Pd₃InSn₂ (P6̄m2) by AM05 -> D(E) averaged from about 0.2 eV below to about 0.2 eV above E_F 0.495 states/eV per atom
Hf₃NbC₂N₂ (R3m) by AM05 -> D(E) averaged from about 0.2 eV below to about 0.2 eV above E_F 0.283 states/eV per atom
CoCu₆ (R3̄) by optB88-vdW -> D(E) averaged from about 0.2 eV below to about 0.2 eV above E_F 0.708 states/eV per atom, electron spin polarization in an energy window around E_F -54.11 %, max. atomic spin moment m_s 1.302 μB
K₂FeRuO₆ (R3m), uniaxial [0001] strain of -1.5% by r²SCAN -> D(E) averaged from about 0.2 eV below to about 0.2 eV above E_F 0.162 states/eV per atom, electron spin polarization in an energy window around E_F 14.66 %, max. atomic spin moment m_s 1.709 μB, E_strained − E_unstrained 0.932 meV atom⁻¹, uniaxial stress (tension positive) -1.119 GPa
LaLuNi₄Ga₂ (P6̄m2) by LDA+U+SOC -> D(E) averaged from about 0.2 eV below to about 0.2 eV above E_F 0.581 states/eV per atom
Ba₂NbSnO₆ (P4/mmm) by TPSS -> D(E) averaged from about 0.2 eV below to about 0.2 eV above E_F 0.409 states/eV per atom
L21 MnCo₂Si by TPSS -> D(E) averaged from about 0.2 eV below to about 0.2 eV above E_F 0.303 states/eV per atom, average Fermi velocity 5.138 10⁵ m/s, electron spin polarization in an energy window around E_F 99.99 %, max. atomic spin moment m_s 2.933 μB; vs experiment: ordered moment = 3.6 μB (L21, for Mn)
Ti4TaAl5 (P4/mmm), +0.8% biaxial strain in the (001) plane by r²SCAN+rVV10 -> D(E) averaged from about 0.2 eV below to about 0.2 eV above E_F 0.725 states/eV per atom
HfTa₃V₄ (Cmmm) by r²SCAN -> D(E) averaged from about 0.2 eV below to about 0.2 eV above E_F 1.730 states/eV per atom
CdO (cadmium monoxide) (P6₃/mmc) by r²SCAN+SOC -> D(E) averaged from about 0.2 eV below to about 0.2 eV above E_F 0.154 states/eV per atom, average Fermi velocity 1.888 10⁵ m/s
In₃Se₄ (R3̄m), uniaxial [11̄00] strain of -3.6% by rVV10 -> D(E) averaged from about 0.2 eV below to about 0.2 eV above E_F 0.189 states/eV per atom, E_strained − E_unstrained 7.312 meV atom⁻¹, uniaxial stress (tension positive) -2.482 GPa
Fe2MnNi (Fm-3m) by PBEsol -> D(E) averaged from about 0.2 eV below to about 0.2 eV above E_F 2.050 states/eV per atom, average Fermi velocity 1.517 10⁵ m/s, electron spin polarization in an energy window around E_F -17.02 %, Hill-averaged shear modulus G_H 45.46 GPa, polycrystalline Young's modulus (Hill) 125.6 GPa, elastic stiffness c11 180.6 GPa
Zr₂TaNbGe₂ (Immm), biaxial ε_∥ = +2.4%, (001) plane by BEEF-vdW (remark: doubtful: the average over energy may be far from the value at the Fermi level itself, and can even change the other way) -> D(E) averaged from about 0.2 eV below to about 0.2 eV above E_F 0.525 states/eV per atom
Sc₂PSe (Pmmn), lattice parameters set to Sc₂AsSe values by TPSS -> D(E) averaged from about 0.2 eV below to about 0.2 eV above E_F 0.361 states/eV per atom
Pt4BSi (C2/m) by r²SCAN-L -> D(E) averaged from about 0.2 eV below to about 0.2 eV above E_F 0.147 states/eV per atom
SrZrFe4Ge4 (C2/m), no spin by SCAN -> D(E) averaged from about 0.2 eV below to about 0.2 eV above E_F 1.130 states/eV per atom
YCo₂P₂ (P4/nmm) by PBEsol -> D(E) averaged from about 0.2 eV below to about 0.2 eV above E_F 0.572 states/eV per atom, electron spin polarization in an energy window around E_F 14.51 %, max. atomic spin moment m_s 0.352 μB
LaAgIn₅ (P4/mmm), biaxial ε_∥ = -0.75%, (001) plane by r²SCAN -> D(E) averaged from about 0.2 eV below to about 0.2 eV above E_F 0.408 states/eV per atom, E_strained − E_unstrained 0.446 meV atom⁻¹, average in-plane normal stress (+ tensile, − compressive) -0.468 GPa
La2Sc4P2S (Cm) by PBEsol -> D(E) averaged from about 0.2 eV below to about 0.2 eV above E_F 0.946 states/eV per atom
Mo₈Cr (I4/mmm), (001) plane strained biaxially by +2%, remaining dimensions unchanged by PBEsol -> D(E) averaged from about 0.2 eV below to about 0.2 eV above E_F 0.663 states/eV per atom, E_strained − E_unstrained 24.16 meV atom⁻¹, average in-plane normal stress (+ tensile, − compressive) 12.20 GPa
BaAg₂As₂ (I4/mmm), uniaxial [001] strain of +1.6% by optB88-vdW -> D(E) averaged from about 0.2 eV below to about 0.2 eV above E_F 0.409 states/eV per atom, E_strained − E_unstrained 0.815 meV atom⁻¹, uniaxial stress (tension positive) 0.658 GPa
VCu2Ge (I4/mmm), +1% uniaxial strain along [110] by r²SCAN -> D(E) averaged from about 0.2 eV below to about 0.2 eV above E_F 0.810 states/eV per atom, average Fermi velocity 3.563 10⁵ m/s, E_strained − E_unstrained 0.907 meV atom⁻¹, uniaxial stress (tension positive) 2.400 GPa
ZrPt₇ (I4/mmm) by v2-sregTM -> D(E) averaged from about 0.2 eV below to about 0.2 eV above E_F 0.896 states/eV per atom
CaAuAs (I4₁md) by r²SCAN+D3(BJ) -> D(E) averaged from about 0.2 eV below to about 0.2 eV above E_F 0.275 states/eV per atom